{"formula": "aqueous [Ti(NO3)(OH)(H2O)4]²⁺", "case": "pentagonal bipyramidal, singlet, ligand bound by 2 O; ligand, in any protonation state: nitrate", "xc": "B3LYP-D4/C-PCM with 12 explicit outer waters", "average Ti–O(ligand) bond length [angstrom]": 2.170, "average Ti–OH bond length [angstrom]": 1.778, "Ti–water bond distance (avg.) [angstrom]": 2.056, "hydrogen-bond number NHB (donor: solute, acceptor: outer waters)": 8, "count of accepted hydrogen bonds from outer-sphere water": 2}